1. trigonal Pr2O2Se(01-11) covered by face-centered cubic Ag(100): r2SCAN+rVV10 with HSE06 band edges (remark: this method failed a lab check: a barrier's change between two metals on one substrate; 4f levels left out) barrier height Φ_Bn 1.10 eV, barrier height Φ_Bp 1.90 eV
2. F-43m InSb(100) on P63/mmc BaAgP(10-10), fit 2: r2SCAN+rVV10 interfacial work of separation 0.924 J/m^2, shortest interatomic distance across the interface 2.67 Å, potential step due to the interface dipole 0.348 eV